formula & symmetry & case & method & remark & result \\
\hline
Sc$_{5}$Ag$_{4}$Al & P4/mmm, no. 123 & (110) slab, 4.8 Å slab & r²SCAN & - & work function 3.69 eV \\
L12 PdCu3 & Pm-3m & Sc substituting for Pd, 1 in 8 & r²SCAN & - & lattice constant a 3.689 Å; mean distance from the doped site to its 12 nearest neighbours 2.646 Å; change in volume per atom 1.429 % \\
AsBr₆KLi₂(112̄0) & R3̄ & film thickness 6.7 Å & GGA-PBEsol & - & electron affinity 4.01 eV \\
Mg$_{2}$AlBiO$_{6}$ & R3, no. 146 & neutral point defect $\mathrm{V_{Mg}}$ (site 2 of 2), supercell size: 40 atoms, reference: pure elements & HSE & doubtful: it includes the strain energy of another functional's geometry & formation energy 9.82 eV \\
IrCo$_{3}$Ni$_{2}$ & P3m1, no. 156 & (11-20) slab, 3.8 Å slab & HISS & - & calculated band gap 0.00 eV \\
tantalum phosphide (TaP) & I4$_{1}$md, no. 109 & (100) slab, 8.3 Å slab & PET-OMAD-S (machine-learned potential) & - & surface energy 2.96 J/m² \\
A15 Nb$_{3}$Bi & - & point defect $\mathrm{Ag_{Bi}}$, on 1 of 8 sublattice sites & optPBE-vdW & - & density of states within about 0.4 eV of the Fermi level 1.014 states/eV per atom \\
D022 TaAl3 & I4/mmm & Ni substituting for Ta, 1 in 9 & AM05 & doubtful: it includes the strain energy of another functional's geometry & substitution energy 0.89 eV \\
strontium trisulfide (SrS$_{3}$) & Aea2, no. 41 & (100) slab, 13.5 Å slab & HISS & - & calculated smallest direct gap 2.687 eV \\
Pd6AuSn & P-6m2 & - & GGA-PBEsol & - & formation energy -0.29 eV per atom \\
Nb$_{5}$Te$_{4}$ & I4/m, no. 87 & point defect $\mathrm{Ni_{Nb}}$ (7-fold site), on 1 of 15 sublattice sites & r²SCAN & - & substitution energy 0.22 eV \\
NbRh & - & film with its surfaces parallel to the (101) planes, thickness ≈ 11 Å, V substituted for the outermost Nb & GGA-PBEsol & - & net magnetic moment 0.28 μB per atom \\
FeIr3Rh12 & P4/mmm & Ag substituting for Rh (site 1 of 5), 8.33% Ag & optB86b-vdW & - & density of states within about 0.4 eV of the Fermi level 1.262 states/eV per atom; spin polarisation near the Fermi level -2.02 %; net spin moment of the cell 3.76 μB; largest spin moment on one atom 3.019 μB \\
Zr3C2 & R-3m & (11-20) surface, 8.3 Å film & LDA & - & density of states within about 0.2 eV of the Fermi level 0.621 states/eV per atom \\
Ca$_{4}$Ga$_{2}$Al & R-3m, no. 166 & - & r²SCAN & - & formation energy -0.32 eV per atom \\
Ni$_{2}$AgCuIn$_{8}$ & P422, no. 89 & point defect $\mathrm{Au_{Ni}}$ (site 2 of 2), on 1 of 4 sublattice sites & AM05 & doubtful: it includes the strain energy of another functional's geometry & substitution energy -0.02 eV \\
ordered InSe$_{0.5}$S$_{0.5}$ & P6$_{3}$mc, no. 186 & point defect $\mathrm{Sn_{In}}$ (site 1 of 4), on 1 of 24 sublattice sites & SevenNet-0 (machine-learned potential) & doubtful: it includes the strain energy of another functional's geometry & substitution energy 0.27 eV \\
Ta5WMo6 & Immm & - & EAM (force field) & - & lowest optical phonon at the zone centre (negative if imaginary) 88.93 cm⁻¹ \\
lithium hafnium chloride (Li$_{2}$HfCl$_{6}$) & R-3, no. 148 & 2D form, 2 layers thick & r2SCAN+D3(BJ)-ATM & - & cleavage energy 0.17 J/m² \\
LaTa$_{2}$Fe$_{3}$ & P4/mmm, no. 123 & (110) slab, 4.3 Å slab & HSE & - & work function 3.44 eV \\
CaMgAg$_{5}$ & I-4m2, no. 119 & - & PET-OMAD-S (machine-learned potential) & - & bulk modulus 73 GPa \\
monoclinic gadolinium niobate & - & point defect $\mathrm{Ru_{Nb}}$, on 1 of 4 sublattice sites & LDA+U & doubtful: a missing or small moment may come from starting with too little spin, or none & net spin moment of the cell 29 μB \\
CaPtGe & Imm2, no. 44 & (100) slab, 4.3 Å slab & r2SCAN+rVV10 & doubtful & work function 3.19 eV \\
Sc$_{6}$Zr$_{3}$SO$_{2}$ & C2/m, no. 12 & - & r²SCAN & - & density of states within about 0.4 eV of the Fermi level 0.862 states/eV per atom; shear modulus (Hill average) 43.09 GPa; Young's modulus (Hill average) 111.6 GPa; energy of mixing from Sc2ZrO and Sc2ZrS in the Cmmm structure 28.80 meV/atom; Poisson's ratio (Hill average) 0.294; longitudinal speed of sound in a polycrystal 5.790 km/s \\